Calculated properties

At the r²SCAN level, Ag4Zn4In [I4/mmm] shows a position of the reflectivity dip of 420 nm and a reflectance at the dip of 72 %. At the r2SCAN+U level, CsFeInF6 [C2] shows a spontaneous magnetization of 0.26 T. At the r2SCAN+SOC level, C14H14CdN2O5 [P-1] shows a spin splitting ΔEVB of 0.00 meV, an α (VB spin splitting) of 0.00 eV Å, a spin-orbit-induced spin splitting in the conduction band of 0.00 meV and a conduction-band spin-splitting constant α of 0.00 eV Å. According to r2SCAN+rVV10, BaTb2Te4 [Pnma] (remark: 4f levels left out) has a hydrostatic pressure coefficient of the energy gap of -73.3 meV/GPa, a computed slope of Eg versus the natural logarithm of volume of 3.24 eV, a computed dE_g^dir/d ln V of 3.24 eV and an inverse volume compressibility of 44.2 GPa. According to r²SCAN, HfAu5 [Cmmm] has a minimum Au–Au interatomic distance of 2.84 Å and a nearest-neighbour bond length d(Hf–Au) of 2.85 Å. At the r²SCAN level, NaBa4Al2B8O18Cl3 [P42nm] shows an electron eff. mass (ab plane) of 0.59 m₀ and a me*[001] of 0.64 m₀. At the r²SCAN level, Ca2Pt2Si [Fdd2] shows a CIELAB lightness of 77, an a* of 1, a b* (CIELAB color) of 5 and a C* value in CIELAB color space of 5. According to r²SCAN, Mg2CoRhAs2 [Ibam] has a ρλ product along the least favorable axis of 36.9 ×10⁻¹⁶ Ω m². According to r²SCAN, Co7Rh3 [C2/m] has a Fermi-level density of states of 0.78 per eV per atom. According to r²SCAN, La4ScZn5 [P4/mmm] (remark: metallic, and in good metals electrons carry most of the heat) has a B/G ratio of 2.27, a longitudinal speed of sound of 3.65 km s⁻¹, a transverse elastic wave velocity vt of 1.92 km s⁻¹, an average speed of sound of 2.15 km s⁻¹, a θ_Debye of 220 K and a minimum phonon thermal conductivity of 0.49 W m-1 K-1. According to r2SCAN shifted to the HSE06 gap, Cs2Pt [P63/mmc] has a long-wavelength index of refraction of 2.60, an optical permittivity ε_opt of 6.76, a n(589 nm) of 3.09, a long-wavelength refractive-index anisotropy of 0.100, an optical anisotropy Δn (589 nm) of 0.030 and an energy at which direct absorption first reaches 1 per micrometre of 2.59 eV. According to r²SCAN, MgAu5Ga [P4/mmm] has a formation energy from the elements of -0.2 eV/atom. According to r2SCAN+rVV10, RbNbOI4 [C2] has a formation energy from the elements of -1.3 eV/atom. At the r2SCAN+rVV10 level, Ti2Te3 [P-1] shows an avg. Bader charge (Ti) of 1.40 e and an avg. Bader charge (Te) of -0.93 e. According to r²SCAN, NdIrIn2 [Cmcm] has a real part ε1 of the complex permittivity for 633 nm light of 3.6 and an imaginary part of the dielectric function at 633 nm of 20. According to r²SCAN, Sr3La3Ge4 [Amm2] has an avg. Bader charge (Sr) of 1.17 e, an avg. Bader charge (La) of 1.11 e and an avg. Bader charge (Ge) of -1.64 e. At the r2SCAN+rVV10 level, Y2GeSe4 [Fd-3m] shows a principal EFG component Vzz at the Y site of -0.93 ×10²¹ V/m², an Y quadrupolar asymmetry parameter ηQ of 0.00, a principal EFG component Vzz at the Ge site of 0.00 ×10²¹ V/m², a principal EFG component Vzz at the Se site of 14.8 ×10²¹ V/m² and a Se quadrupolar asymmetry parameter ηQ of 0.00. According to r²SCAN, Ca6Si2Bi [Immm] has a ρλ product along the least favorable axis of 118 ×10⁻¹⁶ Ω m². According to r2SCAN+U, ScTaVO6 [P42nm] has a net magnetic moment μ of 0.1 μB per atom. At the r2SCAN+U shifted to the HSE06 gap level, LaNiIrO6 [P312] shows a computed onset–gap separation (E_onset − E_gap) of 0.04 eV, an energy at which direct absorption first reaches 10 per micrometre of 1.88 eV, an α_direct at λ = 589 nm of 25 per μm and an ideal solar cell efficiency η (thickness L = 0.5 μm, direct absorption) of 28.0 %. At the r²SCAN level, CePuN2 [R-3m] shows a V/N of 16 Å3/atom. At the r²SCAN level, NbFe2Ni9 [P4/mmm] shows a ρλ product along the least favorable axis of 168 ×10⁻¹⁶ Ω m². At the r2SCAN+rVV10 level, Ca3Au2Sb2 [C2/m] shows a K0 of 54 GPa. At the HSE level, Sc2PaMoO8 [Cmmm] shows a computed min. direct gap of 2.11 eV.